Formula & System & Functional & Remark & Initial-state indium 1s core-electron binding energy minus its mean value in the film without defects [eV] & Initial-state In 1s core-level binding energy shift relative to the same atom in the defect-free structure [eV] \\
\hline
amorphous InGaZnO4 & In atom (bonded to 6 O; 3.79 Å from the defect) at an O vacancy holding one H (charge +1; as H on metal; the missing O was bonded to 3 In and 1 Ga; nearest metals Ga at 1.9 Å, In at 2.2 Å, In at 2.4 Å, In at 2.6 Å and Ga at 3.6 Å) & r2SCAN & not checked against measurements; a learned potential made the glass; without the cell's charged background, about 0.2 eV higher per unit of positive charge; with the core hole its sign may differ & -0.25 & 0.05 \\